DFT results

Calculations on NiSiP2 (space group P-4m2) with r2SCAN meta-GGA yield a cell length a of 3.479 Å and a cell length c of 5.515 Å.

Calculations on GdAuSn(10-10) (space group P6_3mc, #186) (12.1 Å film) with DFT (PBEsol) yield an average nearest-neighbor distance of 2.851 Å, an extent of the slab's atomic coordinates along the surface normal of 11.02 Å and a minimum interatomic distance of 2.758 Å.

With MACE-MPA-0+D3(BJ) (machine-learned potential), we obtain for In2AlGaSe3Te (space group Pm, #6) an incompressibility of 21 GPa.

With HSE12, we obtain for Sr2Zn2GeSn(11-20) (space group P-6m2, #187) (8.9 Å film) (remark: doubtful: this k-mesh is coarse for a metal) a CBM depth below vacuum of 2.95 eV.